Computed values

MN15-L gives BaBiHgNa (F$\bar{4}$3m, No. 216) a hole mass (harmonic mean over directions) of 0.218 m_e.